M-phase (P21/c) HfO<sub>2</sub> (-101) film with 8 layers of metal ions and vacuum on both sides, adsorbate density 1 NH<sub>3</sub>/35 Å² on each face by r2SCAN+rVV10 (remark: not checked against measurements; sensitive to the arrangement of H) -> size of the vacuum-level shift from one face to the other 0.79 eV, ionization potential change ΔI compared with the bare slab (bulk valence band top to vacuum level, both faces averaged) -1.04 eV
free-standing (101) slab of tetragonal (P42/nmc) ZrO<sub>2</sub> with 5 cation layers, 1 adsorbed HF per face per 45 Å² surface unit cell, indices based on a 3.6 × 3.6 × 5.2 Å unit cell by r2SCAN on r2SCAN+rVV10 geometries (remark: not checked against measurements; sensitive to the arrangement of H) -> size of the vacuum-level shift from one face to the other 0.01 eV
free-standing (001) slab of tetragonal (P42/nmc) Hf<sub>0.5</sub>Zr<sub>0.5</sub>O<sub>2</sub> with 6 cation layers, indexed using lattice parameters 3.6, 3.6 and 5.2 Å, alternating planes of hafnium and zirconium, uptake of 2 HCl per 26 Å² cell on each face by PBEsol on r2SCAN+rVV10 geometries (remark: not checked against measurements; sensitive to the arrangement of H) -> size of the vacuum-level shift from one face to the other 0.00 eV